DFT results

Mo2ReS3Se3 [Cm, monoclinic] was studied in rVV10, where its E_form equals -0.58 eV per atom.
RbReO3Cl [P21/m] was studied in revTPSS (remark: doubtful: it includes the strain energy of another functional's geometry), where its E_form equals -1.34 eV per atom.
Within PET-MAD-S 1.6 (machine-learned potential), Ga5N2As2Sb [Cm, monoclinic] is found to have an E_form of -0.17 eV per atom.
Sc2Mo2BC2 [P1, triclinic] was studied in OFR2 (remark: doubtful: it includes the strain energy of another functional's geometry), where its E_form equals -0.45 eV per atom.
Within rev-vdW-DF2, SnSc2Te4 [R3m, rhombohedral] is found to have an E_form of -0.92 eV per atom.
NiAu5Ga2Bi2 [P3m1, trigonal] was studied in PET-OMat-S (machine-learned potential) (remark: doubtful: it relaxed to a cell whose proportions differ from the given one's by over 8%), where its E_form equals -0.03 eV per atom.
In3BN2As2 [Cm, monoclinic] was studied in PBEsol, where its E_form equals 0.03 eV per atom.
CSe2 [Pnma] was studied in r2SCAN+D4+SOC (remark: doubtful: it includes the strain energy of another functional's geometry), where its E_form equals 0.67 eV per atom.
Within MACE-MPA-0 (machine-learned potential), Sc6ZrSnO2 [Cm, monoclinic] is found to have an E_form of -1.36 eV per atom.
MgSn2I6 [C2/m, monoclinic] was studied in HSE06 (remark: doubtful: it includes the strain energy of another functional's geometry), where its E_form equals -0.82 eV per atom.
Zr6N6TeS2 [P-31m] was studied in PET-MAD-S 1.6 (machine-learned potential), where its E_form equals -1.87 eV per atom.
Within MACE-MPA-0 (machine-learned potential), RhAg3Cu4 [I4/mmm] is found to have an E_form of 0.10 eV per atom.
Within PBEsol, LaTlInSbSe4 [P2/m, monoclinic] is found to have an E_form of -0.81 eV per atom.
Ta2Nb2Ir5 [Immm, orthorhombic] was studied in r2SCAN, where its E_form equals -0.60 eV per atom.
Sb2S2Se [Immm] was studied in LDA, where its E_form equals -0.27 eV per atom.
Within PBEsol, InAlP2 [P-4m2, tetragonal] is found to have an E_form of -0.38 eV per atom.
PdAg2F5 [C2/m, monoclinic] was studied in HSE06 (remark: doubtful: it includes the strain energy of another functional's geometry), where its E_form equals -1.26 eV per atom.
Cu2ZnGeS2Te2 [C2, monoclinic] was studied in r2SCAN, where its E_form equals -0.37 eV per atom.
Within r2SCAN, BaNiCu2 [R-3m, rhombohedral] is found to have an E_form of 0.01 eV per atom.
Within BEEF-vdW, SrB2PbSe6 [R-3, rhombohedral] is found to have an E_form of -0.44 eV per atom.
Al2CoCu2 [I4/mmm, tetragonal] was studied in MACE-MPA-0 (machine-learned potential), where its E_form equals -0.37 eV per atom.
Within PBEsol, BaAgPbGa2 [Imm2, orthorhombic] (remark: doubtful: it relaxed to a cell whose proportions differ from the given one's by over 8%) is found to have an E_form of -0.36 eV per atom.
Sn2CdS3 [Cmmm] (Cmmm order) was studied in PBEsol, where its E_form equals -0.48 eV per atom.
CaRhAs [P213, cubic] was studied in rMS-RPBEl, where its E_form equals -0.84 eV per atom.
Within TPSS, Ge5S2SeTe2 [R-3m] (remark: doubtful: it includes the strain energy of another functional's geometry) is found to have an E_form of -0.16 eV per atom.
SnZnS2 [P3m1, trigonal] was studied in BEEF-vdW, where its E_form equals -0.56 eV per atom.
Within r2SCAN+rVV10, Y2Ni3SnGe4 [P-4m2, tetragonal] is found to have an E_form of -0.59 eV per atom.
Ni2In [P-3m1, trigonal] was studied in RPA@r2SCAN, where its E_form equals -0.06 eV per atom.
SrCuSe2 [Cmcm, orthorhombic] was studied in vdW-DF-cx (remark: doubtful: it includes the strain energy of another functional's geometry), where its E_form equals -1.05 eV per atom.
Experiment gives TiS2 (A (low-temperature solid), P-3m1) a formation enthalpy of -1.4064 eV/atom (298 K). Within r2SCAN, spinel titanium(IV) sulfide is found to have an E_form of -1.50 eV per atom.
Within HSE06, ZnBi2O4 [C2/m, monoclinic] is found to have an E_form of -1.05 eV per atom.
ZnCd3S4 [Pm, monoclinic] was studied in HSE06, where its E_form equals -0.78 eV per atom.